Q: What does PW91 give for the (0001) intermetallic Mo3Sn surface in P63/mmc (7.0 Å thick film)?
A: The average DOS within approximately ±0.2 eV of the Fermi level is 0.644 states/eV per atom.

Task: estimate the DFT-PBEsol result for a neutral As interstitial in LaOs4As12 in Im-3 (34-atom cell).
Answer: average DOS within approximately ±0.4 eV of the Fermi level 0.098 states/eV per atom

Task: estimate the DFT-PBEsol result for the (10-10) surface of tungsten molybdenum nitride WMoN2 in P-3m1 (9.8 Å thick film).
Answer: work function Φ 4.51 eV

Q: What does WC give for Pt8GeSi3 in C2/m (remark: doubtful: it includes the strain energy of another functional's geometry)?
A: The formation energy from the elements is -0.65 eV atom⁻¹.

Q: What does DFT-PBE give for the gallium yttrium oxide GaYO3 in R-3c?
A: The mass density is 6.038 g/cm^3, the average nearest-neighbor distance is 2.039 angstrom, the length of lattice vector a is 5.492 angstrom, the length of lattice vector c is 13.05 angstrom and the avg. distance from Y to its 3 NNs is 2.217 angstrom.

Task: estimate the DFT-PBEsol result for the (0001) corundum-type Lu2S3 surface (6.0 Å thick film).
Answer: average nearest-neighbor distance 2.498 angstrom, vertical distance between the film's topmost and bottommost nuclei 3.903 angstrom and separation of the closest pair of atoms 2.460 angstrom

Task: estimate the DFT-PBE result for Ag_Ru (site 3 of 4) in intermetallic Ru3Pt in P-6m2 (4.17% Ag-doped, under -1% (0001) epitaxial strain).
Answer: average DOS within approximately ±0.4 eV of the Fermi level 1.078 states/eV per atom

Q: What does PBE+D3(BJ) give for the copper aluminum iodide CuAlI4 in C2/m?
A: The volume per atom is 30.5 Å³/atom.